Simulation summary

formula & space group & theory & result \\
\hline
TaMoPt2 & I4/mmm & r2SCAN meta-GGA & N(E$_F$) 0.68 per eV per atom \\
LaMnF5 & C2/c & r²SCAN+U & m$_e$*[001] 20 m0 \\
SrY3Fe & Pm-3m & r2SCAN meta-GGA & free-carrier plasma energy without interband screening 2.87 eV; lowest plasmon energy ħω_pl 10.53 eV; −ε′/ε″ (633 nm) 0.16; fraction of incident sunlight absorbed by an opaque specimen 45 %; daylight transmission at 10 nm thickness 33 %; interband ε$_2$ averaged over 800–2500 nm 25 \\
Ni3Rh3Cu & P63/m & r2SCAN meta-GGA & ρλ along the worst axis 15.4 ×10⁻¹⁶ Ω m²; degree of transport spin polarisation 60 % \\
cesium tin fluoride Cs$_2$SnF$_6$ & P$\bar{3}$m1, No. 164 & r2SCAN meta-GGA & E$_{hull}$ 0.0 meV atom⁻¹; energy of cohesion 4.12 eV/atom; crystal density 4.78 g/cm^3; spin-orbit-corrected formation energy per atom -3.013 eV/atom \\
Sc$_2$S$_2$ICl & Pmm2, No. 25 & r²SCAN+rVV10 & per-atom electron population of the occupied Sc(3d) states 1.6; per-atom electron population of the occupied S(3p) states 4.8; centre of gravity of the occupied S 3p states with respect to the top of the valence band -2.43 eV; per-atom electron population of the occupied I(5p) states 5.3; centre of gravity of the occupied I 5p states with respect to the top of the valence band -1.53 eV; per-atom electron population of the occupied Cl(3p) states 5.5 \\
Tl$_2$CuGeBr$_5$ & Cmc2$_1$, No. 36 & r²SCAN+rVV10 & formation energy -0.69 eV/atom \\
Mg-Ti-Ag compound MgTiAg$_2$ & Fm$\bar{3}$m, No. 225 & r2SCAN meta-GGA & imaginary dielectric function ε$_2$ (interband only) at 0.5 eV 49; imaginary dielectric function ε$_2$ (interband only) at 0.75 eV 43; imaginary dielectric function ε$_2$ (interband only) at 1 eV 33; imaginary dielectric function ε$_2$ (interband only) at 1.25 eV 22; imaginary dielectric function ε$_2$ (interband only) at 1.5 eV 22; imaginary dielectric function ε$_2$ (interband only) at 2 eV 18 \\